Computed values

At the HSE06 level, a defect pair of Y incorporated on the Hf sublattice and F incorporated on the O sublattice in ordered Hf$_{0.5}$Zr$_{0.5}$O$_2$ (Pc) (polar orthorhombic phase, Hf and Zr in alternate (001) planes, charge +1, spin 1/2, on the O site with 2 Hf and 1 Zr at a mean 2.11 Å, about C1 symmetry, nucleus: O with 2 Zr at 2.05 to 2.35 Å, 1 Hf at 2.14 Å and 1 O at 2.35 Å, 2.35 Å from the atom with the most spin) (remark: a lower, rearranged state exists) shows a p-orbital spin population in the atom's PAW sphere of 0.271 electrons.
At the harmonic transition-state theory on optB88-vdW//rev-vdW-DF2 level, the reaction Si3H8* → SiH3SiHSiH3* + H* on Si-terminated C54-TiSi2(111) precovered with 3.9 (Cp) per nm² (slab cell with a surface area of 1.82 nm²) (remark: the same calculation in rev-vdW-DF2 missed its lab check on clean surfaces' barriers; it may split as it lands; the layer has a lower arrangement that the search missed; the surface itself rearranges; the layer rearranges into a higher form than its reference, and a lower one may exist; the barrier may be too low, as DFT didn't follow the whole path) shows a log10 of the forward rate constant in s⁻¹ at 200 °C of -10.5, a log10 of the forward rate constant in s⁻¹ at 300 °C of -6.7 and a log10 of the forward rate constant in s⁻¹ at 400 °C of -4.0.